First-principles data

1. diamond cubic Si, Tc_Si center, charge 0, spin 1/2, about D2d symmetry, nucleus: Si with 4 Si at 2.36 Å, 7.69 Å from the atom with the most spin, mean of 4 alike: hybrid DFT (HSE06) (remark: the isotropic part lacks core polarization) principal ²⁹Si hyperfine value (smallest in size) -0.98 MHz, principal ²⁹Si hyperfine value (middle in size) -1.08 MHz, principal ²⁹Si hyperfine value (largest in size) -1.56 MHz